First-principles data

| Compound | System | Theory | Remark | Result |
|---|---|---|---|---|
| indium gallium oxide (amorphous, 1 In per 5 Ga) | In atom (bonded to 4 O; to 5 O without the defect; 2.97 Å from the defect) at interstitial H (charge +1; as a hydroxyl; nearest metals Ga at 2.4 Å, Ga at 2.5 Å, Ga at 2.9 Å, In at 3.0 Å and Ga at 3.1 Å) | HSE06 on r2SCAN geometries | such values missed their lab check, which had only other elements; a learned potential made the glass; includes a lasting rearrangement of the glass | ¹¹⁵In NMR quadrupolar coupling parameter C_Q 368 MHz |
| low-density amorphous InGaZnO₄ (4.75 g/cm³) | In atom (bonded to 5 O; 3.77 Å from the defect) at interstitial H (charge -1; as a hydroxyl; nearest metals Zn at 2.6 Å, Zn at 2.7 Å, In at 3.0 Å, Ga at 3.5 Å and In at 3.8 Å) | HSE06 on r2SCAN geometries | such values missed their lab check, which had only other elements; a learned potential made the glass; the structure isn't a minimum in HSE06; metals trap two of the electrons, and in HSE06 such forms are almost never as stable as charge +1; includes a lasting rearrangement of the glass | ¹¹⁵In NMR quadrupolar coupling parameter C_Q 271 MHz |
| amorphous In-Ga oxide (In:Ga = 1:2) | In atom (bonded to 5 O at 2.04 to 2.25 Å), defect-free, quenched sample 6 | r2SCAN meta-GGA | such values missed their lab check, which had only other elements; a learned potential made the glass | ¹¹⁵In NMR quadrupolar coupling parameter C_Q -228 MHz; electric-field-gradient (EFG) asymmetry η 0.58 |
| indium zinc oxide (amorphous, 2 In per 1 Zn) | In atom (bonded to 5 O; 3.33 Å from the defect) at interstitial H (charge -1; as H on metal; nearest metals Zn at 1.7 Å, In at 2.0 Å, Zn at 2.5 Å, In at 3.1 Å and In at 3.3 Å) | LAK on r2SCAN geometries | such values missed their lab check, which had only other elements; a learned potential made the glass; usually not the lowest form at this charge; includes a lasting rearrangement of the glass; the sign means little, as η is near 1 | ¹¹⁵In NMR quadrupolar coupling parameter C_Q -164 MHz |
| indium zinc oxide (amorphous, 5 In per 1 Zn) | In atom (bonded to 6 O at 2.12 to 2.36 Å), no defects, quench #3 | HSE06 on r2SCAN geometries | such values missed their lab check, which had only other elements; a learned potential made the glass; the sign means little, as η is near 1 | ¹¹⁵In NMR quadrupolar coupling parameter C_Q 97 MHz |
| In₂O₃ in the amorphous phase | In atom (neighbours O at 2.08, 2.11, 2.14 and 2.33 Å; H at 1.81 Å; nearest metal In at 3.28 Å; 1.81 Å from the defect) at an O vacancy holding two H (charge 0; as two H on metals; the missing O was bonded to 4 In; nearest metals In at 2.0 Å, In at 2.2 Å, In at 2.3 Å, In at 2.4 Å and In at 3.3 Å) | HSE06 on r2SCAN geometries | such values missed their lab check, which had only other elements; a learned potential made the glass | ¹¹⁵In NMR quadrupolar coupling parameter C_Q -279 MHz; electric-field-gradient (EFG) asymmetry η 0.24 |
| amorphous In-Ga-Zn oxide (In:Ga:Zn = 3:2:1) | In atom (bonded to 5 O and 1 H; to 6 O without the defect; 2.16 Å from the defect) at an O vacancy holding one H (charge +1; as H on metal; the missing O was bonded to 2 In and 1 Ga; nearest metals Ga at 1.8 Å, In at 2.2 Å, In at 2.3 Å, In at 3.6 Å and Ga at 3.7 Å) | LAK on r2SCAN geometries | such values missed their lab check, which had only other elements; a learned potential made the glass | ¹¹⁵In NMR quadrupolar coupling parameter C_Q -226 MHz |
| amorphous mixed oxide of indium, gallium and zinc in the atomic proportions 2:1:3 | In atom (bonded to 6 O; 2.79 Å from the defect) at two interstitial H from a split H2 (charge 0; as one H on metal and a hydroxyl; the metals nearest to either H are Zn at 1.7 Å, Zn at 1.8 Å, Zn at 2.2 Å, In at 2.6 Å and In at 2.8 Å) | r2SCAN meta-GGA | such values missed their lab check, which had only other elements; a learned potential made the glass | ¹¹⁵In NMR quadrupolar coupling parameter C_Q -358 MHz; electric-field-gradient (EFG) asymmetry η 0.34 |
| amorphous In-Zn oxide (In:Zn = 1:2) | In atom (bonded to 5 O; 2.68 Å from the defect) at interstitial H (charge +1; as a hydroxyl; nearest metals Zn at 2.4 Å, Zn at 2.5 Å, In at 2.7 Å, In at 2.7 Å and Zn at 3.0 Å) | HSE06 on r2SCAN geometries | such values missed their lab check, which had only other elements; a learned potential made the glass | ¹¹⁵In NMR quadrupolar coupling parameter C_Q 143 MHz |
| amorphous mixed oxide of indium, gallium and zinc in the atomic proportions 1:3:2 | In atom (bonded to 5 O; 3.77 Å from the defect) at an O vacancy with one H 3.8 Å away (charge -1; as H on metal; the missing O was bonded to 3 Ga; the metals nearest to the vacant site are Ga at 1.4 Å, In at 2.1 Å, Zn at 2.4 Å, Ga at 3.3 Å and Ga at 3.4 Å) | LAK on r2SCAN geometries | such values missed their lab check, which had only other elements; a learned potential made the glass; metals trap two of the electrons, and in HSE06 such forms are almost never as stable as charge +1 | ¹¹⁵In NMR quadrupolar coupling parameter C_Q -297 MHz |
| indium gallium oxide (amorphous, 1 In per 1 Ga) | In atom (bonded to 5 O; 3.07 Å from the defect) (the lower in coupling of 2 such) at interstitial H (charge -1; as H on metal; nearest metals Ga at 1.7 Å, Ga at 2.0 Å, In at 3.1 Å, In at 3.1 Å and In at 3.3 Å) | LAK on r2SCAN geometries | such values missed their lab check, which had only other elements; a learned potential made the glass; usually not the lowest form at this charge | ¹¹⁵In NMR quadrupolar coupling parameter C_Q -260 MHz |
| indium gallium oxide (amorphous, 2 In per 1 Ga) | In atom (bonded to 6 O at 2.08 to 2.44 Å) (the lower in coupling of 2 such), no defects, quench #6 | HSE06 on r2SCAN geometries | such values missed their lab check, which had only other elements; a learned potential made the glass | ¹¹⁵In NMR quadrupolar coupling parameter C_Q 254 MHz |
| amorphous In-Ga-Zn oxide (In:Ga:Zn = 3:1:2) | In atom (bonded to 6 O; to 5 O without the defect; 2.98 Å from the defect) at an O vacancy (charge +2; the missing O was bonded to 2 In and 1 Zn; nearest metals Zn at 2.2 Å, In at 2.3 Å, In at 2.4 Å, Zn at 2.7 Å and In at 3.0 Å) | r2SCAN meta-GGA | such values missed their lab check, which had only other elements; a learned potential made the glass; includes a lasting rearrangement of the glass | ¹¹⁵In NMR quadrupolar coupling parameter C_Q 110 MHz; electric-field-gradient (EFG) asymmetry η 0.39 |
| amorphous In-Ga-Zn oxide (In:Ga:Zn = 10:1:1) | In atom (with a share of the trapped electrons; neighbours O at 2.09, 2.20, 2.31 and 2.32 Å; nearest metal In at 2.89 Å; 2.71 Å from the defect) at interstitial H (charge -1; as a hydroxyl; nearest metals Ga at 2.5 Å, In at 2.7 Å, In at 2.9 Å, In at 2.9 Å and In at 2.9 Å) | LAK on r2SCAN geometries | such values missed their lab check, which had only other elements; a learned potential made the glass; metals trap two of the electrons, and in HSE06 such forms are almost never as stable as charge +1 | ¹¹⁵In NMR quadrupolar coupling parameter C_Q -397 MHz; electric-field-gradient (EFG) asymmetry η 0.18 |
| amorphous mixed oxide of indium, gallium and zinc in the atomic proportions 4:1:1 | In atom (bonded to 6 O at 2.10 to 2.41 Å), no defects, quench #6 | r2SCAN meta-GGA | such values missed their lab check, which had only other elements; a learned potential made the glass | ¹¹⁵In NMR quadrupolar coupling parameter C_Q 199 MHz; electric-field-gradient (EFG) asymmetry η 0.32 |
| amorphous mixed oxide of indium, gallium and zinc in the atomic proportions 5:1:6 | In atom (with a share of the trapped electrons; neighbours O at 2.11, 2.12 and 2.23 Å; H at 1.80 Å; nearest metal In at 2.99 Å; 1.53 Å from the defect) at an O vacancy holding one H (charge -1; as H on metal; the missing O was bonded to 4 In; nearest metals In at 1.5 Å, In at 2.1 Å, In at 2.2 Å, In at 2.5 Å and Zn at 3.7 Å) | r2SCAN meta-GGA | such values missed their lab check, which had only other elements; a learned potential made the glass; it may ionize in a larger cell; metals trap two of the electrons, and in HSE06 such forms are almost never as stable as charge +1 | ¹¹⁵In NMR quadrupolar coupling parameter C_Q -149 MHz; electric-field-gradient (EFG) asymmetry η 0.68 |
| indium zinc oxide (amorphous, 1 In per 5 Zn) | In atom (bonded to 4 O; to 5 O without the defect; 2.40 Å from the defect) at an O vacancy holding one H (charge +1; as H on metal; the missing O was bonded to 1 In and 3 Zn; nearest metals Zn at 2.1 Å, Zn at 2.2 Å, Zn at 2.4 Å, In at 2.4 Å and Zn at 3.1 Å) | r2SCAN meta-GGA | such values missed their lab check, which had only other elements; a learned potential made the glass | ¹¹⁵In NMR quadrupolar coupling parameter C_Q -147 MHz; electric-field-gradient (EFG) asymmetry η 0.79 |
| amorphous In-Ga-Zn oxide (In:Ga:Zn = 5:1:3) | In atom (bonded to 5 O; 3.72 Å from the defect) at an O vacancy (charge 0; the missing O was bonded to 4 In; nearest metals In at 1.8 Å, In at 1.9 Å, In at 1.9 Å, In at 3.6 Å and In at 3.7 Å) | r2SCAN meta-GGA | such values missed their lab check, which had only other elements; a learned potential made the glass | ¹¹⁵In NMR quadrupolar coupling parameter C_Q -300 MHz; electric-field-gradient (EFG) asymmetry η 0.49 |
| amorphous mixed oxide of indium, gallium and zinc in the atomic proportions 2:3:1 | In atom (bonded to 6 O at 2.08 to 2.30 Å), no defects, quench #3 | r2SCAN meta-GGA | such values missed their lab check, which had only other elements; a learned potential made the glass | ¹¹⁵In NMR quadrupolar coupling parameter C_Q -162 MHz; electric-field-gradient (EFG) asymmetry η 0.52 |
| amorphous mixed oxide of indium, gallium and zinc in the atomic proportions 2:1:1 | In atom (bonded to 5 O and 1 H; to 5 O without the defect; 2.08 Å from the defect) at interstitial H (charge -1; as H on metal; nearest metals In at 1.8 Å, In at 2.1 Å, In at 2.8 Å, Ga at 3.1 Å and In at 3.2 Å) | HSE06 on r2SCAN geometries | such values missed their lab check, which had only other elements; a learned potential made the glass; usually not the lowest form at this charge | ¹¹⁵In NMR quadrupolar coupling parameter C_Q -138 MHz |
| amorphous mixed oxide of indium, gallium and zinc in the atomic proportions 2:1:2 | In atom (bonded to 6 O; to 5 O without the defect; 3.84 Å from the defect) at an O vacancy holding one H (charge -1; as H on metal; the missing O was bonded to 3 In and 1 Zn; nearest metals In at 1.8 Å, In at 2.2 Å, Zn at 2.2 Å, In at 2.3 Å and Zn at 3.7 Å) | LAK on r2SCAN geometries | such values missed their lab check, which had only other elements; a learned potential made the glass; it may ionize in a larger cell; metals trap two of the electrons, and in HSE06 such forms are almost never as stable as charge +1 | ¹¹⁵In NMR quadrupolar coupling parameter C_Q -272 MHz |
| amorphous In-Ga-Zn oxide (In:Ga:Zn = 3:1:1) | In atom (bonded to 5 O; to 6 O without the defect; 2.51 Å from the defect) at an O vacancy with one H 3.4 Å away (charge -1; as H on metal; the missing O was bonded to 2 In, 1 Ga and 1 Zn; the metals nearest to the vacant site are In at 1.9 Å, In at 1.9 Å, In at 2.5 Å, Zn at 2.5 Å and Ga at 3.3 Å) | LAK on r2SCAN geometries | such values missed their lab check, which had only other elements; a learned potential made the glass; metals trap two of the electrons, and in HSE06 such forms are almost never as stable as charge +1 | ¹¹⁵In NMR quadrupolar coupling parameter C_Q -232 MHz |
| indium zinc oxide (amorphous, 1 In per 1 Zn) | In atom (bonded to 6 O at 2.14 to 2.28 Å), no defects, quench #7 | HSE06 on r2SCAN geometries | such values missed their lab check, which had only other elements; a learned potential made the glass | ¹¹⁵In NMR quadrupolar coupling parameter C_Q 131 MHz |
| amorphous mixed oxide of indium, gallium and zinc in the atomic proportions 1:4:1 | In atom (bonded to 6 O at 2.16 to 2.47 Å), no defects, quench #4 | r2SCAN meta-GGA | such values missed their lab check, which had only other elements; a learned potential made the glass | ¹¹⁵In NMR quadrupolar coupling parameter C_Q 251 MHz; electric-field-gradient (EFG) asymmetry η 0.66 |
| indium zinc oxide (amorphous, 1 In per 3 Zn) | In atom (bonded to 5 O; 2.40 Å from the defect) at an O vacancy (charge +2; the missing O was bonded to 3 In and 1 Zn; nearest metals In at 2.0 Å, Zn at 2.3 Å, In at 2.4 Å, In at 2.7 Å and In at 3.5 Å) | HSE06 on r2SCAN geometries | such values missed their lab check, which had only other elements; a learned potential made the glass; includes a lasting rearrangement of the glass | ¹¹⁵In NMR quadrupolar coupling parameter C_Q 274 MHz |
| amorphous mixed oxide of indium, gallium and zinc in the atomic proportions 1:2:1 | In atom (bonded to 6 O; 2.63 Å from the defect) at interstitial H (charge -1; as a hydroxyl; nearest metals In at 2.6 Å, In at 2.6 Å, Ga at 2.7 Å, Ga at 2.8 Å and Ga at 3.0 Å) | r2SCAN meta-GGA | such values missed their lab check, which had only other elements; a learned potential made the glass; metals trap two of the electrons, and in HSE06 such forms are almost never as stable as charge +1; includes a lasting rearrangement of the glass | ¹¹⁵In NMR quadrupolar coupling parameter C_Q -164 MHz; electric-field-gradient (EFG) asymmetry η 0.85 |
| amorphous mixed oxide of indium, gallium and zinc in the atomic proportions 1:1:2 | In atom (bonded to 5 O at 2.02 to 2.61 Å), no defects, quench #8 | r2SCAN meta-GGA | such values missed their lab check, which had only other elements; a learned potential made the glass | ¹¹⁵In NMR quadrupolar coupling parameter C_Q -309 MHz; electric-field-gradient (EFG) asymmetry η 0.12 |